Calculated properties

Formula	Space group	System	Functional	Computed smallest direct gap [eV]
SnSi<sub>5</sub>	No. 119	biaxially strained by +1.5% in the (001) plane	B3LYP	1.541